First-principles data

According to r2SCAN+rVV10, the reaction Si-CH3 + HF → Si-F + CH4 of one molecule with one Si-CH3 bond in a-SiCN:H with 39 at.% H (modeled as Si36N22C28H54) (final state, single site selected for low ETS, initially d(Si–C) = 1.86 Å, attacked Si bonded to 2 N + 2 C, leaving C to 3 H + 1 Si at θ = 110°, 111°, 112° from this bond) (remark: the glass is a bond-switching model) has a Si(attacked)–F(molecule) distance of 1.61 angstrom.